Simulation summary

According to rev-vdW-DF2, ZrNbMo₄S₁₂ (Cm) (remark: doubtful: it includes the strain energy of another functional's geometry) has an energy of mixing from NbMo2S6 and ZrMo2S6 in the Cm structure of 2.784 meV/atom.